r²SCAN+rVV10 gives K5 Na1 P2 (Pmmn, No. 59) a net magnetization of 0.0 μB/atom.
DFT-r2SCAN gives LiMnAuGa (F-43m) a formation energy from the elements of -0.4 eV/atom.
DFT-r2SCAN gives MnFeNiH3 (Cmmm) a net magnetization of 1.1 μB/atom.
DFT-r2SCAN predicts that tetragonal spinel FeCr2O4 has a theoretical density of 5.11 g/cm³. Measurements on FeCr2O4 (Fd-3m) find a density of 5.09 g/cm³ (293 K).
DFT-HSE06 predicts that Cs1 Li1 Se4 Zn3 (R3m, No. 160) has a theoretical Eg of 2.2 eV.
r²SCAN+rVV10 gives Co1 Mn2 O4 (I41/a, No. 88) an average volume per atom of 10 Å³/atom.
DFT-r2SCAN predicts that Co5 Nb4 Sb5 (I-4, No. 82) has a net magnetization of 0.0 μB/atom.
r²SCAN+rVV10 predicts that Ba1 O3 S2 (P21/m, No. 11) has a theoretical density of 3.71 g/cm³, a decomposition energy (negative if stable) of 150 meV atom⁻¹ and a crystal binding energy relative to isolated atoms of 4.78 eV/atom.
r²SCAN with independent particles and HSE06's gap, at 589 nm predicts that Bi1 Cs1 F6 Pb1 (P-1, No. 2) (gap: HSE06, wavelength: 589, thickness: 500) has a refractive index at 589 nm (for photon energies below the direct gap) of 1.71 and a birefringence Δn at 589 nm for a photon energy below the direct gap of 0.010.
DFT-PBE gives Cs3 Ta2 Te6 (Cmmm, No. 65) a formation energy from the elements of -0.7 eV/atom.
r²SCAN+rVV10 predicts that Bi (C2, No. 5) has a theoretical density of 9.83 g/cm³, a decomposition energy (negative if stable) of 116 meV atom⁻¹, a crystal binding energy relative to isolated atoms of 2.43 eV/atom and a Fermi-level density of states of 0.34 per eV per atom. In experiments on Bi (R-3m), the cohesive energy is 2.15 eV per atom. In experiments on Bi (native bismuth, R-3m), the density is 9.8 g/cm³.
r²SCAN+U predicts that Mn5O2(BO3)2 (C2) has an average volume per atom of 12 Å³/atom.
DFT-r2SCAN predicts that NiMn(CN)3 (C2/m) has a formation energy from the elements of 0.1 eV/atom.
r²SCAN+rVV10 gives Bi2 Ni3 Se2 (R-3m, No. 166) a theoretical Eg of 0.0 eV.
r²SCAN+rVV10 predicts that Ge5 O12 Pb2 (R-3, No. 148) has an average volume per atom of 14 Å³/atom.
r²SCAN+rVV10 gives Lu1 Te2 Tl1 (R-3m, No. 166) a formation energy from the elements of -1.2 eV/atom.
DFT-r2SCAN gives Al2 Ga3 Mn5 (P4/mmm, No. 123) an average volume per atom of 14 Å³/atom.
DFT-r2SCAN predicts that Ga2 Hf3 (P4/mbm, No. 127) has a theoretical density of 11.73 g/cm³, a decomposition energy (negative if stable) of 15 meV atom⁻¹, a crystal binding energy relative to isolated atoms of 5.47 eV/atom and a Fermi-level density of states of 0.91 per eV per atom.
r²SCAN+U gives F6 Tc1 V1 (Fm-3m, No. 225) a largest atomic magnetic moment of 2.09 Bohr magnetons, a net magnetization of 0.00 T and a magnetic energy difference ΔE = E_other − EFM (lowest-energy other order) of -233.9 meV per magnetic atom.
an optimally tuned hybrid (PBE-based) predicts that Hf1 Lu2 O6 Zn1 (Cmc21, No. 36) has a tuned SR EXX fraction of 26.1 % and a spread of the Wannier function used for tuning of 1.20 Å².
r²SCAN+U gives Cl6 Fe1 Pd1 (C2, No. 5) a formation energy from the elements of -0.8 eV/atom.
DFT-r2SCAN predicts that SrMn2N2 (I4/mmm) has a net magnetization of 0.0 μB/atom.
r²SCAN+U gives Cs4 Ni1 O5 (P-1, No. 2) a theoretical density of 4.68 g/cm³ and a decomposition energy (negative if stable) of 43 meV atom⁻¹.
DFT-r2SCAN predicts that Be1 Hg2 Pt6 (P-3m1, No. 164) has a bulk modulus K of 166 GPa.